Computed values

Sn2Ti2TaSe10 (#12), 2D form, number of layers: 1 / DFT (LDA) (remark: doubtful: it includes the strain energy of another functional's geometry) / energy of formation: -0.67 eV/atom
Bi3Sb3S4Te5 (#1) / DFT (LDA) (remark: doubtful: it includes the strain energy of another functional's geometry) / energy of formation: -0.22 eV/atom
Cu3NiPt (#44) / DFT-HSE06 (remark: doubtful: it includes the strain energy of another functional's geometry) / energy of formation: -0.01 eV/atom
Zn2IrCa (#63) / DFT (LDA) / energy of formation: -0.31 eV/atom
Ga8P4AsNSb2 (#8) / DFT-PBEsol / energy of formation: -0.19 eV/atom
Rb2Na3Br5 (C2/m) / DFT-PBEsol / energy of formation: -1.73 eV/atom
Hf2TiSe4Te2 (C2/m), sheet, 1 layer / rVV10 / energy of formation: -0.92 eV/atom
Cr3Si-type RhNb3 / MACE-MPA-0 (machine-learned potential) / energy of formation: -0.30 eV/atom
Hg2Cd2STe3 (#8) / DFT-r2SCAN / energy of formation: -0.38 eV/atom
Al3NiCoRh (#99) / BEEF-vdW (remark: doubtful: it includes the strain energy of another functional's geometry) / energy of formation: -0.76 eV/atom
IrMn3Si (#198) / DFT-HSE06 (remark: doubtful: it includes the strain energy of another functional's geometry) / energy of formation: -0.12 eV/atom
tin sesquiselenide (Sn2Se3) (#62) / DFT-PBEsol / energy of formation: -0.39 eV/atom
ordered Zr2.5Ti0.5Ir (#115) / PET-OMat-S (machine-learned potential) / energy of formation: -0.47 eV/atom
Rh2CoGaV12 (#202) / MACE-MPA-0 (machine-learned potential) / energy of formation: -0.25 eV/atom
Al2AuPtLa (#129) / DFT-r2SCAN / energy of formation: -1.03 eV/atom
tin(II) selenide (SnSe) (#11), 2D form, number of layers: 1 / DFT-PBEsol (remark: doubtful: it includes the strain energy of another functional's geometry) / energy of formation: -0.35 eV/atom